Computed values

| formula | symmetry | theory | result |
|---|---|---|---|
| Mg2Cd4TeSSe4 | C2/m | DFT (r2SCAN) | average bond length from S to its 6 closest atoms 2.751 angstrom; average bond length from Te to its 6 closest atoms 2.959 angstrom |
| orthorhombic Sr₃CaS₂O₂ | Cmmm | DFT (r2SCAN) | average bond length from S to its 6 closest atoms 2.809 angstrom |
| monoclinic La₆Te₄SO | C2/m | DFT (r2SCAN) | average bond length from S to its 6 closest atoms 2.958 angstrom; average bond length from O to its 6 closest atoms 2.729 angstrom |
| Sr3CaSO3 | Amm2 | DFT (r2SCAN) | average bond length from S to its 6 closest atoms 2.779 angstrom |